{"formula": "C14H17Cl3CuN2O2", "sg": "P-1", "xc": "r2SCAN+rVV10", "Bader volume averaged over N sites [Å^3]": 13.1, "Bader volume averaged over H sites [Å^3]": 6.7, "Bader volume averaged over Cu sites [Å^3]": 11.5, "Bader volume averaged over C sites [Å^3]": 8.9, "Bader volume averaged over O sites [Å^3]": 13.7, "Bader volume averaged over Cl sites [Å^3]": 31.3}
{"formula": "intermetallic Sc7Zr", "sg": "Pmm2", "xc": "r2SCAN", "Bader volume averaged over Sc sites [Å^3]": 20.9, "Bader volume averaged over Zr sites [Å^3]": 44.9}
{"formula": "FrVTe2", "sg": "C2/c", "xc": "r2SCAN+rVV10", "Bader volume averaged over Fr sites [Å^3]": 45.6, "Bader volume averaged over V sites [Å^3]": 14.1, "Bader volume averaged over Te sites [Å^3]": 51.4}
{"formula": "intermetallic TiV2Rh", "sg": "F-43m", "xc": "r2SCAN", "Bader volume averaged over Ti sites [Å^3]": 10.0, "Bader volume averaged over V sites [Å^3]": 12.3, "Bader volume averaged over Rh sites [Å^3]": 22.0}
{"formula": "sodium cadmium arsenide NaCd4As3", "sg": "R-3m", "xc": "r2SCAN", "Bader volume averaged over Na sites [Å^3]": 10.0, "Bader volume averaged over Cd sites [Å^3]": 22.7, "Bader volume averaged over As sites [Å^3]": 31.9}
{"formula": "FePTe", "sg": "P2_1/c", "xc": "r2SCAN", "Bader volume averaged over Fe sites [Å^3]": 10.6, "Bader volume averaged over P sites [Å^3]": 16.5, "Bader volume averaged over Te sites [Å^3]": 22.6}
{"formula": "HfZr12Bi3", "sg": "Pmmm", "xc": "r2SCAN", "Bader volume averaged over Hf sites [Å^3]": 25.3, "Bader volume averaged over Zr sites [Å^3]": 20.7, "Bader volume averaged over Bi sites [Å^3]": 31.9}
{"formula": "La3Mg2Ag3", "sg": "P63/mcm", "xc": "r2SCAN", "Bader volume averaged over La sites [Å^3]": 28.5, "Bader volume averaged over Mg sites [Å^3]": 10.1, "Bader volume averaged over Ag sites [Å^3]": 35.3}
{"formula": "Au3Ge2", "sg": "P-1", "xc": "r2SCAN", "Bader volume averaged over Au sites [Å^3]": 21.0, "Bader volume averaged over Ge sites [Å^3]": 15.9}
{"formula": "intermetallic ScW", "sg": "P4/nmm", "xc": "r2SCAN", "Bader volume averaged over Sc sites [Å^3]": 14.2, "Bader volume averaged over W sites [Å^3]": 25.4}
{"formula": "intermetallic Zr2RhCu", "sg": "P2_1/m", "xc": "r2SCAN", "Bader volume averaged over Zr sites [Å^3]": 14.7, "Bader volume averaged over Rh sites [Å^3]": 24.0, "Bader volume averaged over Cu sites [Å^3]": 18.1}
{"formula": "ordered Zr1.5Ti0.5Pd", "sg": "P4mm", "xc": "r2SCAN", "Bader volume averaged over Zr sites [Å^3]": 17.8, "Bader volume averaged over Ti sites [Å^3]": 13.2, "Bader volume averaged over Pd sites [Å^3]": 23.0}
{"formula": "intermetallic Sr2Ag2In", "sg": "C2/m", "xc": "r2SCAN", "Bader volume averaged over Sr sites [Å^3]": 22.9, "Bader volume averaged over Ag sites [Å^3]": 35.4, "Bader volume averaged over In sites [Å^3]": 31.3}
{"formula": "Y8PtAs3Te4", "sg": "R-3m", "xc": "r2SCAN+rVV10", "Bader volume averaged over Y sites [Å^3]": 16.2, "Bader volume averaged over Pt sites [Å^3]": 36.6, "Bader volume averaged over As sites [Å^3]": 34.2, "Bader volume averaged over Te sites [Å^3]": 40.3}
{"formula": "intermetallic Ba2IrZn2", "sg": "C2/m", "xc": "r2SCAN", "Bader volume averaged over Ba sites [Å^3]": 30.3, "Bader volume averaged over Ir sites [Å^3]": 32.4, "Bader volume averaged over Zn sites [Å^3]": 27.6}
{"formula": "intermetallic YScIn", "sg": "I4mm", "xc": "r2SCAN", "Bader volume averaged over Y sites [Å^3]": 22.1, "Bader volume averaged over Sc sites [Å^3]": 18.3, "Bader volume averaged over In sites [Å^3]": 36.0}